DFT results

We ran PBEsol on rescaled r2SCAN geometries on cleavage fracture on a (111) plane decorated with Ag_Cu substitutional defects in Cu (space group Fm-3m) (1 Ag per 3 primitive in-plane unit cells (planar density 6.03 × 10¹⁴ cm⁻²), electrically neutral cell, fracture plane between layers initially 2.06 Å apart) (remark: the same calculation in r2SCAN missed its lab check) and found that its change in relaxed work of separation per Ag atom (bulk-to-surface segregation energy, negative if embrittling) is -0.50 eV and its relative change in relaxed W_sep vs. the pure crystal is -14.8 %.